Calculated properties

Compound; Space group; Case; Functional; Remark; E_form [eV atom⁻¹]; observed
GaS; Pnnm; -; LDA; doubtful: it includes the strain energy of another functional's geometry; -0.7; GaS (P63/mmc): formation enthalpy -1.085 eV/atom (298 K)
Ru2CoCuAl2 intermetallic; P4/mmm, tetragonal; -; PBEsol; -; -0.2; -
niobium tin selenide (NbSnSe4); C2/m, monoclinic; nanosheet, 1L; r²SCAN+D3(BJ); -; -0.5; -
TiNb4Ge3; I4/mcm; -; MS1; doubtful: it includes the strain energy of another functional's geometry; -0.6; -
Sr2SiO4; Fddd, orthorhombic; -; HSE06; -; -3.1; Sr2SiO4 (phase not stated): formation enthalpy -2304.5 kJ/mol (298 K)
BaPt2In intermetallic; R-3m, rhombohedral; -; SevenNet-0 (machine-learned potential); -; -0.7; -
In2GaP2Sb; Imm2, orthorhombic; -; r²SCAN+D3(BJ); -; -0.3; -
gold indium antimonide (Au4In2Sb); R-3m, rhombohedral; -; HSE06; doubtful: it includes the strain energy of another functional's geometry; 0.0; -